B3 magnesium selenide by the RPA on a second structure type (on r2SCAN's orbitals) -> RPA relative energy of the rock-salt structure -10 meV/atom